Calculated properties

rVV10 run on HfSn4S2Se8 in P3m1, #156 finished: bulk modulus K = 35 GPa
rigid-ion Morse (force field) run on SrCaZn2O4 in Pmn21 finished: bulk modulus K = 90 GPa
MACE-MPA-0 (machine-learned potential) run on Pt12Ni3Cu in P4/mmm, #123 finished: bulk modulus K = 234 GPa
SevenNet-0 (machine-learned potential) run on Ba2Cu3O5 in Cmmm, #65 finished: bulk modulus K = 92 GPa
PET-MAD-S 1.6 (machine-learned potential) run on Rb2WClBr5 in I4mm finished: bulk modulus K = 14 GPa
PET-OMat-S (machine-learned potential) run on Fe3Ir8 in C2/m, #12 finished: bulk modulus K = 249 GPa
SevenNet-l3i5 (machine-learned potential) run on ZnCdGaNO2 in P21, #4 finished: bulk modulus K = 128 GPa
r2SCAN meta-GGA run on Hf3TiIn2Al2 in I4mm finished: bulk modulus K = 111 GPa
SevenNet-0 (machine-learned potential) run on RuIr2Co2 in R-3m, #166 finished: bulk modulus K = 277 GPa
optB88-vdW run on ordered In0.75Ga0.25Se in Pm-3m, #221 finished: bulk modulus K = 52 GPa
MACE-MPA-0 (machine-learned potential) run on Bi2SbAs5Te6 in Pm, #6 finished: bulk modulus K = 30 GPa
EAM (force field) run on Ta4NiPt in I422 finished: bulk modulus K = 171 GPa
DFT (PBEsol) run on Cd3Zn2TeSe4 in Cm finished: bulk modulus K = 53 GPa
HSE06 hybrid DFT run on ZrNbSb in Fmmm finished: bulk modulus K = 141 GPa
DFT (PBEsol) run on Sr4Al5Ga in Amm2 finished: bulk modulus K = 37 GPa
PET-MAD-S 1.6 (machine-learned potential) run on Ti3Si5Ge in C2 finished: bulk modulus K = 130 GPa